| Formula | System | Functional | Remark | Result |
|---|---|---|---|---|
| wz-GaN:Zn,Ti with 16.7% Zn and 16.7% Ti as percentages of all cation sites | (0001) layer, +2% biaxial strain, one quasi-random Ga32Zn8Ti8N48 structure, lowest polarization-inversion path found with no constraint on the path, 48 formula units | DFT-r2SCAN | not checked against measurements | energy barrier for polarization reversal 84.5 meV per formula unit |
| polar orthorhombic (Pca21) Hf0.5Zr0.5O2 with Ca on 6.25% of the cation sites and compensating vacancies on 3.12% of the O sites | (111) film at -2% biaxial strain, one quasi-random Hf15Zr15Ca2O62 cell, uniform polarization reversal with oxygen crossing the cation planes, through Pbcm | DFT-r2SCAN | not checked against measurements | energy barrier for polarization reversal 137.5 meV per formula unit; energy of the switched state relative to the initial state, with the dopant sites unchanged 2.9 meV per formula unit; half the switched polarization along c 64.5 μC/cm2 |
| ZrO2 (polar orthorhombic, No. 29) doped with Sc and V on 6.25% and 6.25% of the cation sites respectively | all stresses relaxed to zero, one SQS model Zr28Sc2V2O64, homogeneous (not domain-wall) switching with polar and spacer layers swapped | r²SCAN+rVV10 | not checked against measurements | energy barrier for polarization reversal 13.8 meV per formula unit; energy of the switched state relative to the initial state, with the dopant sites unchanged -3.7 meV per formula unit; half the switched polarization along c 42.3 μC/cm2 |
| wurtzite ZnO with Ca on 25% of the cation sites | (0001) film at -1% biaxial strain, one quasi-random Zn36Ca12O48 cell, lowest unconstrained path found for polarization reversal in 48 formula units | DFT (LDA) | not checked against measurements | energy barrier for polarization reversal 48.5 meV per formula unit |
| HfO2 (polar orthorhombic, No. 29) doped with Mg and Nb on 3.12% and 6.25% of the cation sites respectively | stress-free, one Hf29Nb2MgO64 SQS, homogeneous ferroelectric reversal, oxygen shifting across the cation planes via the Pbcm phase | HSE06 on r²SCAN+rVV10 geometries | not checked against measurements | energy barrier for polarization reversal 187.8 meV per formula unit |
| polar orthorhombic (Pca21) HfO2 with Ti on 6.25% of the cation sites | (001) film at +1% biaxial strain, one quasi-random Hf30Ti2O64 cell, uniform polarization reversal with oxygen crossing the cation planes, through Pbcm | DFT (LDA) | not checked against measurements | energy barrier for polarization reversal 151.6 meV per formula unit; energy of the switched state relative to the initial state, with the dopant sites unchanged 0.1 meV per formula unit; half the switched polarization along c 68.6 μC/cm2 |
| wz-AlN:Mg,Ge with 16.7% Mg and 16.7% Ge as percentages of all cation sites | zero external stress, single Al32Mg8Ge8N48 SQS cell, concerted ferroelectric switching via layered hexagonal geometry | r²SCAN+rVV10 | not checked against measurements | energy barrier for polarization reversal 251.2 meV per formula unit; energy of the switched state relative to the initial state, with the dopant sites unchanged -2.2 meV per formula unit; half the switched polarization along c 132.8 μC/cm2 |
| wurtzite Al0.75Sc0.25N with 4.17% of the anions replaced by P | zero external stress, single Al36Sc12P2N46 SQS cell, lowest-lying free (unconstrained) switching path found, 48-f.u. cell | r²SCAN+rVV10 | not checked against measurements | energy barrier for polarization reversal 77.9 meV per formula unit |
| wz-AlN:Mg,Ge with 12.5% Mg and 12.5% Ge as percentages of all cation sites | zero external stress, single Al36Mg6Ge6N48 SQS cell, concerted ferroelectric switching via layered hexagonal geometry | r²SCAN+rVV10 | not checked against measurements | energy barrier for polarization reversal 234.9 meV per formula unit; energy of the switched state relative to the initial state, with the dopant sites unchanged -3.4 meV per formula unit; half the switched polarization along c 133.1 μC/cm2 |
| wz-GaN:Ca,Zr with 8.33% Ca and 8.33% Zr as percentages of all cation sites | (0001)-oriented film at -2% epitaxial strain, biaxial, one Ga40Ca4Zr4N48 special quasirandom structure, uniform switching through the hexagonal layered (h-BN-type) phase | DFT-r2SCAN | not checked against measurements | energy barrier for polarization reversal 514.8 meV per formula unit; energy of the switched state relative to the initial state, with the dopant sites unchanged 14.4 meV per formula unit; half the switched polarization along c 131.4 μC/cm2 |
| wz-AlN:Mg,Si with 16.7% Mg and 16.7% Si as percentages of all cation sites | (0001)-oriented film at +3% epitaxial strain, biaxial, one Al32Mg8Si8N48 special quasirandom structure, uniform switching through the hexagonal layered (h-BN-type) phase | HSE06 on r²SCAN+rVV10 geometries | not checked against measurements | energy barrier for polarization reversal 236.5 meV per formula unit |
| Si-doped wurtzite Al0.75Sc0.25N with Si on 6.25% of cation sites and charge-compensating vacancies on 2.08% of cation sites | (0001) layer, -1% biaxial strain, one quasi-random Al32Sc12Si3N48 structure, lowest polarization-inversion path found with no constraint on the path, 48 formula units | DFT (LDA) | not checked against measurements | energy barrier for polarization reversal 74.3 meV per formula unit |